First-principles data

Compound, Space group, System, Theory, Remark, Result
tetragonal GaB2N2P, "I-4m2, #119", -, SCAN, doubtful, effective mass of electrons 0.47 mₑ
ZrW2S5Se, Cm, -, optPBE-vdW, -, cell volume per atom 21 Å³/atom
tetragonal MgSc3Cu2, "P4/mmm, #123", in the MgSc3Ru2 lattice, HISS+SOC, -, calculated band gap 0.0 eV
MnAlF5, Immm, +2.4% biaxial strain in the (100) plane, HSE, -, lattice strain perpendicular to the (100) planes -1.075 %
trigonal La3N2S, "P-3m1, #164", -, r²SCAN, -, ρ_ph(300 K) in the ab plane 26.91 micro-ohm cm; phonon-limited resistivity along the c axis at room temperature 155.9 micro-ohm cm; electron-phonon coupling constant λ 0.317; conduction-electron mean free path at room temperature 7.689 nm
tetragonal Ag2HgSnTe4, "I-42m, #121", -, GGA-PBEsol, -, E_form -0.1 eV per atom
CsK2Al3Bi3H3, R3, -, GGA-PBEsol, -, longitudinal wave speed c_L in a polycrystal 3.038 km s⁻¹; polycrystalline transverse sound velocity 1.770 km s⁻¹; θ_D from elastic constants 194.6 K
trigonal ordered Si0.5Ge0.5, "P3m1, #156", at 3 GPa, GGA-PBEsol, -, lowest Γ-point phonon frequency excluding acoustic modes (imaginary reported as negative) 55.82 cm-1